Calculated properties

[r2SCAN-D4//ωB97X-D3(BJ)] appearance of O⁺ from gaseous OsO₃F₂ under electron impact (co-products: OsO₂F₂ + 2 e⁻) (remark: not checked against measurements): thermochemical threshold energy at 0 K = 17.82 eV
[HSE06 on r2SCAN geometries] amorphous indium-gallium oxide (2:1 In:Ga), In atom (neighbours O at 2.09, 2.13, 2.15 and 2.15 Å; H at 1.83 Å; nearest metal Ga at 3.25 Å; 1.83 Å from the defect) at an O vacancy holding one H (charge +1; as H on metal; the missing O was bonded to 2 In and 1 Ga; nearest metals Ga at 1.9 Å, In at 2.0 Å, In at 2.1 Å, Ga at 3.4 Å and In at 3.6 Å) (remark: such values missed their lab check, which had only other elements; a learned potential made the glass): quadrupole coupling C_Q of ¹¹⁵In = 302 MHz, field-gradient asymmetry η = 0.09
[HSE06 hybrid DFT] interstitial H near the interfaces of the ZrO₂/SiO₂ stack on Si(001), 1.7 Å into the amorphous SiO2 from interface 1, the upper (001) face of Si against SiO2, bonded to 1 O at charge +1, bonded to 1 Si at charge -1 (remark: one site in one model; this method missed its lab check): isotropic H-1 hyperfine coupling of the atom with the most spin (charge state 0) = 1454.5 MHz
[PBEsol ΔSCF on HSE06 geometries] a-HfO₂/a-In₂O₃ stack, Hf atom (bonded to 6 O at 2.03 to 2.12 Å; 2.8 Å into the amorphous HfO2 from the interface) in a stack (remark: atoms' shifts narrowly missed their lab check; one small model of the interface; the frozen core made Hf's shifts 21% too large in test molecules): core-level Hf 4f binding-energy shift (relative to the mean line inside the amorphous HfO2) = -0.55 eV, initial-state part of the Hf 4f shift (relative to the mean line inside the amorphous HfO2) = -0.58 eV, final-state (screening) part of the Hf 4f shift (relative to the mean line inside the amorphous HfO2) = 0.03 eV
[LDA on r2SCAN+rVV10 geometries] isolated slab with 2 metal-atom layers built from bulk ferroelectric Pca21 HfO₂ in the (001) orientation, polar axis along c, uptake of 2 H₂O per face per 26 Å² cell, face polarity as cut (remark: not checked against measurements; the film left that phase as it relaxed, and what it became depends on the search): excess energy per surface area (mean of both faces, relative to the crystal and free H2O at 0 K) = -0.587 J/m², energy relative to the bulk monoclinic (P21/c) phase and free H2O at 0 K = -431.5 meV per cation
[DFT (PBEsol)] 3C-Ag, migration of the F interstitial, path: the lowest for long-range travel: migration barrier = 0.30 eV
[r2SCAN+rVV10//rev-vdW-DF2] surface reaction cyclo[C(C(C)(CH₃))CHCC(C)CHCH](a) → cyclo[C(C(C)(CH₂))CHCC(C)CHCH](a) + H(a) on the Ru(10-11) facet (remark: the same calculation in rev-vdW-DF2 missed its lab check): activation barrier from the adsorbed reactant = 0.85 eV
[r2SCAN+rVV10] SiMe4 adsorbed on amorphous Si3N4 with 4.3 NH2 and 4.3 NH per nm², intact molecule, surface coverage 0.86 nm^-2 (remark: one small patch, and a learned potential made the glass; the surface is metastable, as it has a lower form): net Bader charge on the adsorbate = -0.02 e, vacuum level shift on adsorption = 0.13 eV